[GGA-PBEsol] Te in P212121, (010) surface, 8.5 Å film: ionization potential = 4.6 eV [expt.: Te (P3121): ionisation energy = 4.9 eV (photoemission threshold)]
[r2SCAN meta-GGA] SrVO3 in P21/m, No. 11, (010)-oriented surface, film 5.9 angstroms in thickness: surface energy σ = 0.8 J m-2
[r2SCAN+D4] Na3Cu2SbO6 in C2/m (remark: not the ground state): highest spin moment of any atom = 0.668 Bohr magnetons
[GGA-PBEsol] Ba2HfSe4 in I4/mmm, No. 139, (100)-oriented surface, film 5.1 angstroms in thickness: surface energy σ = 0.3 J m-2
[DFT-LDA] ScZr2Zn6 in P6/mmm, No. 191: electronic density of states near the Fermi level (within about 0.2 eV) = 0.734 states/eV per atom
[r2SCAN meta-GGA] Ni9Sn2Sb in I4/mmm, No. 139: electronic density of states near the Fermi level (within about 0.4 eV) = 0.839 states/eV per atom
[PET-MAD-S 1.6 (machine-learned potential)] Pt2PdGe4 in R-3m, (11-20) surface, 4.0 Å film: surface energy σ = 0.9 J m-2
[r2SCAN meta-GGA] MgGaAlSe2STe in P1 (remark: doubtful: two programs disagree under PBEsol): hole effective mass (harmonic mean over directions) = 1.060 m_e
[rVV10] W2V2S5Te3 in P3m1, No. 156, neutral Cu interstitial defect, calculated in a cell of 36 atoms: displacement d_max of the most displaced host atom = 0.240 Å
[HSE06 hybrid DFT] Sc2InN3 in C2/c, No. 15: computed largest energy gap near the Fermi level = 2.508 eV, computed gap between the highest occupied and lowest unoccupied levels = 2.508 eV
[r2SCAN+rVV10] ordered HfS1.6Se0.4 in C2/m, No. 12, 2D slab, 1-layer slab: ionization potential = 6.4 eV
[PBEsol0] ScTaCo2Bi2 in Pmn21, No. 31: computed largest energy gap near the Fermi level = 1.721 eV, computed gap between the highest occupied and lowest unoccupied levels = 1.721 eV
[N12] Ca2GeP2 in Cmc21, No. 36, neutral Li interstitial defect, 30-atom supercell, referenced to the pure elements (remark: doubtful: it includes the strain energy of another functional's geometry): ΔEf = 0.1 eV
[r2SCAN meta-GGA] Ag5Al in Pmmn, No. 59, neutral Ag monovacancy (site 1 of 3), 24-atom host supercell, Al-rich regime: ΔEf = 0.8 eV
[r2SCAN meta-GGA] Cr2InSe4 in I41/amd, Zn substituting for In, 1 in 4: electronic density of states near the Fermi level (within about 0.4 eV) = 0.299 states/eV per atom, spin polarization P close to the Fermi level = 77.43 %, total magnetization of the cell = 26.39 Bohr magnetons, highest spin moment of any atom = 3.314 Bohr magnetons
[HSE06 hybrid DFT] TiAu4 in C2/m, No. 12, Li-for-Au substitution, on 1 of 24 sublattice sites: substitutional energy = -0.6 eV
[r2SCAN meta-GGA] Nb3Br8 (triniobium octabromide), 2D slab (remark: doubtful): work function φ = 4.5 eV
[HSE06 hybrid DFT] Cd2HgS2Te in I-4m2, (100) surface, 8.6 Å film: conduction band minimum below the vacuum level = 4.2 eV
[r2SCAN+rVV10] WRu5 in P-62m, No. 189, (10-10)-oriented surface, film 12.2 angstroms in thickness: work function φ = 4.5 eV
[r2SCAN meta-GGA] B1 niobium(IV) carbide, Mg-for-Nb substitution, on 1 of 16 sublattice sites (remark: doubtful): substitutional energy = 1.9 eV
[HSE06 hybrid DFT] Hf2PdNi3Al2 in P-4m2, Mn substituting for Ni (site 2 of 3), 1 in 12: electronic density of states near the Fermi level (within about 0.4 eV) = 0.433 states/eV per atom
[r2SCAN meta-GGA] La2ZnIrO6 in P21/c, No. 14, (010)-oriented surface, film 8.6 angstroms in thickness (remark: doubtful: two programs disagree under PBEsol): magnetization M = 0.1 μ_B/atom
[DFT-LDA] ZrSnPtS6 in P3m1, Ta substituting for Zr, 1 in 4 (remark: doubtful): total magnetization of the cell = 0.002 Bohr magnetons, highest spin moment of any atom = 0.001 Bohr magnetons
[r2SCAN meta-GGA] D019 Fe3Ge in P63/mmc, Ni substituting for Fe, 8.33% Ni: electronic density of states near the Fermi level (within about 0.4 eV) = 0.567 states/eV per atom, spin polarization P close to the Fermi level = -27.85 %, total magnetization of the cell = 28.67 Bohr magnetons, highest spin moment of any atom = 2.746 Bohr magnetons
[N12-SX] RbKS in Pnma, No. 62, (010)-oriented surface, film 9.9 angstroms in thickness: computed smallest direct gap = 2.407 eV
[r2SCAN+rVV10] MoMnIrSi in F-43m, No. 216, (110)-oriented surface, film 8.4 angstroms in thickness (remark: doubtful: it includes the strain energy of another functional's geometry): surface energy σ = 2.6 J m-2
[HSE06 hybrid DFT] Ca3Y3As2PS3 in Cm, No. 8: B0 = 67 GPa
[HSE12s] Mg2V2O7 (magnesium pyrovanadate) in C2/m, No. 12: computed largest energy gap near the Fermi level = 4.384 eV, computed gap between the highest occupied and lowest unoccupied levels = 4.384 eV
[PET-OMat-S (machine-learned potential)] AgCuSb in P4/nmm, No. 129: cell volume per atom = 19 Å³ per atom
[PBEsol+DMFT] FeIn2Se4 (iron diindium tetraselenide) in I-4, No. 82: largest long-lived d-shell local moment in the paramagnetic state = 3.809 Bohr magnetons, largest instantaneous d-electron local moment = 3.843 Bohr magnetons
[GGA-PBEsol] Y2MoWAs6 in Pm, No. 6: computed energy band gap = 0.0 eV
[GGA-PBEsol] Ba2TiSnO6 in Fm-3m, neutral Cu interstitial, 30-atom cell (remark: doubtful: the moment doesn't fit the electron count, so bands are partly filled on this k-mesh): total magnetization of the cell = 0.782 Bohr magnetons, highest spin moment of any atom = 0.232 Bohr magnetons